| compound | case | method | remark | result |
|---|---|---|---|---|
| InAlP$_{2}$ (space group P-4m2) in which Si replaces 6.25% of the Al atoms (6.8×10²⁰ cm⁻³) | ordered alloy, periodically repeated neutral dopants, lattice constants fixed at the undoped r2SCAN values, no SOC | HSE06 on r2SCAN geometries | this method missed its lab check; the sampled k-points may miss some valleys | optical effective mass (undoped host with as many electrons in jellium) 0.415 m_e; unscreened plasma energy (undoped host with as many electrons in jellium) 1.50 eV |
| atomic I adsorbed on Co/Si-terminated CoSi(100) precovered with 1.3 iPr-amd per nm² | 1.56 nm² cell, iPr-amd: N,N'-diisopropylacetamidinate | r2SCAN+rVV10//rev-vdW-DF2 | the same calculation in rev-vdW-DF2 missed its lab check on clean surfaces; the slab's lower magnetic state isn't used | adsorption energy (negative if bound) -2.88 eV |
| H$_{2}$/θ-CuAl$_{2}$(001) (Al termination, I precoverage 6.8 nm⁻²) | 1.46 nm² of surface per periodic cell | RPBE//rev-vdW-DF2 | the same calculation in rev-vdW-DF2 missed its lab check on clean surfaces | adsorption energy (negative if bound) 0.01 eV; change in adsorption energy from the clean surface (positive if weaker) 0.00 eV |
| gas-phase dissociative ionization e⁻ + CoCp(CO)(SMe2) → Co(CO)(SMe2) + Cp⁺ + 2 e⁻ | - | B2GP-PLYP-D3(BJ)//ωB97X-D3(BJ) | not checked against measurements; the double hybrid and the other functionals disagree; a ground state's spin is unsure; spin-contaminated; an electronic state is unsure | thermochemical threshold energy at 0 K 12.89 eV |